Br2 K1 Na1 in P3̄m1, cell parameters taken from KAgBr₂
functional: r2SCAN meta-GGA
mean nearest-neighbour distance: 3.030 Å
⟨d⟩ from the Na site to its 6 NNs: 2.969 Å

InAl3P4 in P3m1, +3% biaxial strain in the (11-20) plane, other dimensions held
functional: DFT (PBE)
mean nearest-neighbour distance: 2.458 Å
shortest P–X distance (X in the first shell): 2.438 Å
longest P bond length in the first coordination shell: 2.646 Å

Hf1 Si2 Ti1 in Amm2, cell parameters taken from HfTiGe₂
functional: DFT (PBEsol)
mean nearest-neighbour distance: 2.635 Å
⟨d⟩ from the Si site to its 12 NNs: 2.916 Å

As2 Ga5 P3 in I4̄m2, cell parameters taken from In₅P₃As₂
functional: DFT (PBEsol)
mean nearest-neighbour distance: 2.571 Å
⟨d⟩ from the Ga site to its 4 NNs: 2.582 Å

C2 Si1 Zr1 in R3m, +1.6% strain along the [0001] axis, no transverse cell relaxation
functional: DFT (PBEsol)
mean nearest-neighbour distance: 1.985 Å
shortest Zr–X distance (X in the first shell): 2.121 Å
longest Zr bond length in the first coordination shell: 2.275 Å

Au2 Ca3 Hg2 Sr3 in Amm2, under biaxial strain of +2% in the (001) plane, other dimensions fixed
functional: DFT (PBEsol)
mean nearest-neighbour distance: 3.206 Å
shortest Sr–X distance (X in the first shell): 3.276 Å
longest Sr bond length in the first coordination shell: 3.953 Å

Si7 Sn5 in Cm, cell parameters taken from Ge₅Si₇
functional: DFT (PBEsol)
mean nearest-neighbour distance: 2.340 Å
⟨d⟩ from the Sn site to its 4 NNs: 2.501 Å

As2 Br2 Ta1 V1, atomically thin sheet, in-plane εxx = εyy = +0.5%
functional: DFT (PBEsol)
mean nearest-neighbour distance: 2.527 Å
geometric thickness (center to center of the outermost atoms): 3.361 Å
shortest V–X distance (X in the first shell): 2.484 Å
longest V bond length in the first coordination shell: 2.593 Å

Al5 Ga1 P6 in Cm, -2.4% strain along the [010] axis, no transverse cell relaxation
functional: DFT (PBEsol)
mean nearest-neighbour distance: 2.341 Å
shortest Al–X distance (X in the first shell): 2.341 Å
longest Al bond length in the first coordination shell: 2.359 Å

CoCdCr4O8 in F-43m, on the lattice of CoZnCr4O8
functional: r2SCAN meta-GGA
mean nearest-neighbour distance: 1.963 Å
⟨d⟩ from the Cd site to its 4 NNs: 2.070 Å

Pb1 Si2 in C2/m, under biaxial strain of +1.6% in the (001) plane, other dimensions fixed
functional: DFT (PBE)
mean nearest-neighbour distance: 2.492 Å
shortest Pb–X distance (X in the first shell): 2.707 Å
longest Pb bond length in the first coordination shell: 3.025 Å

C1 Ge3 O8 in C2, cell parameters taken from Si₃CO₈
functional: DFT (PBEsol)
mean nearest-neighbour distance: 1.601 Å
⟨d⟩ from the Ge site to its 4 NNs: 1.760 Å

RuPd2NiGe2 in P-4m2, +1% biaxial strain in the (001) plane, other dimensions held
functional: DFT (PBEsol)
mean nearest-neighbour distance: 2.435 Å
shortest Ru–X distance (X in the first shell): 2.429 Å
longest Ru bond length in the first coordination shell: 2.596 Å

Al2 As1 Sb1 in P4̄m2, cell parameters taken from Ga₂AsSb
functional: DFT (PBEsol)
mean nearest-neighbour distance: 2.527 Å
⟨d⟩ from the Al site to its 4 NNs: 2.559 Å

Hf1 N6 Zr5 in P6̄m2, under biaxial strain of +3.6% in the (101̄0) plane, other dimensions fixed
functional: r2SCAN meta-GGA
mean nearest-neighbour distance: 2.301 Å
shortest Hf–X distance (X in the first shell): 2.277 Å
longest Hf bond length in the first coordination shell: 2.340 Å

Co2 Ge1 in Pnma, under biaxial strain of +2% in the (010) plane, other dimensions fixed
functional: DFT (PBEsol)
mean nearest-neighbour distance: 2.366 Å
shortest Co–X distance (X in the first shell): 2.348 Å
longest Co bond length in the first coordination shell: 2.780 Å

O8 Ru1 Ti2 W1 in Cm, cell parameters taken from HfWTi₂O₈
functional: r2SCAN meta-GGA
mean nearest-neighbour distance: 1.889 Å
⟨d⟩ from the Ru site to its 6 NNs: 2.043 Å

Se2 Ta1 Te2 Zr1 in P6̄m2, cell parameters taken from WTaSe₂Te₂
functional: rev-vdW-DF2
mean nearest-neighbour distance: 2.750 Å
⟨d⟩ from the Zr site to its 6 NNs: 2.892 Å

C4 Mo3 W1 in Pmm2, under biaxial strain of +2.4% in the (001) plane, other dimensions fixed
functional: r2SCAN meta-GGA
mean nearest-neighbour distance: 2.225 Å
shortest C–X distance (X in the first shell): 2.217 Å
longest C bond length in the first coordination shell: 2.248 Å

orthorhombic Bi₂SiO₅ in Cmc2₁, +2.4% shear deformation between [001] and [100]
functional: DFT (PBE)
mean nearest-neighbour distance: 1.917 Å
shortest O–X distance (X in the first shell): 1.622 Å
longest O bond length in the first coordination shell: 2.322 Å

MoAg in Cmmm, -2.4% biaxial strain in the (100) plane, other dimensions held
functional: r2SCAN meta-GGA
mean nearest-neighbour distance: 2.607 Å
shortest Mo–X distance (X in the first shell): 2.607 Å
longest Mo bond length in the first coordination shell: 3.038 Å

B3 N5 Sb2 in R3m, cell parameters taken from In₂B₃N₅
functional: DFT (PBEsol)
mean nearest-neighbour distance: 1.687 Å
⟨d⟩ from the Sb site to its 4 NNs: 2.124 Å

S2 Ti1 in Fm3̄m, cell parameters taken from ZrS₂
functional: DFT (PBEsol)
mean nearest-neighbour distance: 2.677 Å
⟨d⟩ from the Ti site to its 8 NNs: 2.677 Å

Sc3GaO6 in R3, on the lattice of In3GaO6
functional: DFT (PBEsol)
mean nearest-neighbour distance: 2.058 Å
⟨d⟩ from the Sc site to its 6 NNs: 2.167 Å

Ni3 P1 in P6₃/mmc, cell parameters taken from Ni₃As
functional: DFT (PBEsol)
mean nearest-neighbour distance: 2.466 Å
⟨d⟩ from the P site to its 12 NNs: 2.496 Å

B2 N6 Sc3 Y1 in Cm, under biaxial strain of -3% in the (100) plane, other dimensions fixed
functional: DFT (PBEsol)
mean nearest-neighbour distance: 1.666 Å
shortest B–X distance (X in the first shell): 1.320 Å
longest B bond length in the first coordination shell: 1.352 Å

Hf1 S1 Se1, atomically thin sheet
functional: DFT (PBEsol)
mean nearest-neighbour distance: 2.568 Å
geometric thickness (center to center of the outermost atoms): 3.010 Å
cell length a: 3.649 Å
⟨d⟩ from the Hf site to its 6 NNs: 2.591 Å

InGa2AlSb4 in R3m, +2% biaxial strain in the (11-20) plane, other dimensions held
functional: DFT (PBE)
mean nearest-neighbour distance: 2.753 Å
shortest Al–X distance (X in the first shell): 2.744 Å
longest Al bond length in the first coordination shell: 2.769 Å

Zr3VN in Cmcm, on the lattice of Zr3AlN
functional: DFT (PBE)
mean nearest-neighbour distance: 2.406 Å
⟨d⟩ from the V site to its 8 NNs: 2.900 Å

Al8 Co1 Y2 in P4/mmm, cell parameters taken from Y₂CoGa₈
functional: DFT (PBE)
mean nearest-neighbour distance: 2.765 Å
first-shell ⟨d⟩ at the Al site: 2.916 Å

Fe2Co5 in I4/mmm, -1.5% biaxial strain in the (001) plane, other dimensions held
functional: DFT-LDA
remark: doubtful
mean nearest-neighbour distance: 2.355 Å
shortest Fe–X distance (X in the first shell): 2.355 Å
longest Fe bond length in the first coordination shell: 2.384 Å

MoSbI in P-6m2, on the lattice of MoAsI
functional: rev-vdW-DF2
mean nearest-neighbour distance: 2.724 Å
⟨d⟩ from the Sb site to its 3 NNs: 2.700 Å